{"compound": "FeIn2S4", "space_group": "I-42m", "method": "r2SCAN+rVV10", "average Bader volume per Fe atom [Å³]": 13.2, "average Bader volume per In atom [Å³]": 18.8, "average Bader volume per S atom [Å³]": 29.4}
{"compound": "tetragonal Ni3MnLa2As4", "space_group": "P-4m2", "method": "r²SCAN", "average Bader volume per La atom [Å³]": 20.7, "average Bader volume per Mn atom [Å³]": 12.9, "average Bader volume per Ni atom [Å³]": 13.6, "average Bader volume per As atom [Å³]": 20.5}
{"compound": "cubic InAg6O8Cl", "space_group": "Fm-3m", "method": "r²SCAN", "average Bader volume per Ag atom [Å³]": 16.7, "average Bader volume per In atom [Å³]": 12.0, "average Bader volume per Cl atom [Å³]": 31.7, "average Bader volume per O atom [Å³]": 11.6}
{"compound": "TbWC2", "space_group": "Pnma", "method": "r²SCAN", "average Bader volume per Tb atom [Å³]": 14.1, "average Bader volume per W atom [Å³]": 12.9, "average Bader volume per C atom [Å³]": 12.7}
{"compound": "tetragonal PtNi3Y2Si4", "space_group": "P-4m2", "method": "r²SCAN", "average Bader volume per Y atom [Å³]": 14.2, "average Bader volume per Ni atom [Å³]": 14.6, "average Bader volume per Pt atom [Å³]": 22.6, "average Bader volume per Si atom [Å³]": 14.3}
{"compound": "Ag2PbHgBr6", "space_group": "R3", "method": "r2SCAN+rVV10", "average Bader volume per Ag atom [Å³]": 20.0, "average Bader volume per Pb atom [Å³]": 25.2, "average Bader volume per Hg atom [Å³]": 21.6, "average Bader volume per Br atom [Å³]": 34.2}
{"compound": "monoclinic Ga4Ta3Zr2", "space_group": "P21/c", "method": "r²SCAN", "average Bader volume per Zr atom [Å³]": 15.5, "average Bader volume per Ta atom [Å³]": 17.4, "average Bader volume per Ga atom [Å³]": 18.9}
{"compound": "orthorhombic PtV2Ta", "space_group": "Ama2", "method": "r²SCAN", "average Bader volume per Ta atom [Å³]": 15.2, "average Bader volume per V atom [Å³]": 11.1, "average Bader volume per Pt atom [Å³]": 22.9}
{"compound": "tetragonal Ga3Ir4Y2Ge", "space_group": "P-4m2", "method": "r²SCAN", "average Bader volume per Y atom [Å³]": 15.3, "average Bader volume per Ir atom [Å³]": 23.6, "average Bader volume per Ga atom [Å³]": 13.0, "average Bader volume per Ge atom [Å³]": 15.3}
{"compound": "Zn2Ti3O8", "space_group": "P63mc", "method": "r²SCAN", "average Bader volume per Zn atom [Å³]": 9.6, "average Bader volume per Ti atom [Å³]": 6.9, "average Bader volume per O atom [Å³]": 12.7}
{"compound": "Na3Y3NpS8", "space_group": "R-3m", "method": "r²SCAN", "average Bader volume per Na atom [Å³]": 9.5, "average Bader volume per Y atom [Å³]": 14.5, "average Bader volume per Np atom [Å³]": 18.8, "average Bader volume per S atom [Å³]": 34.0}
{"compound": "trigonal Zn10Ag6Pd", "space_group": "P-31m", "method": "r²SCAN", "average Bader volume per Pd atom [Å³]": 18.9, "average Bader volume per Ag atom [Å³]": 18.1, "average Bader volume per Zn atom [Å³]": 13.8}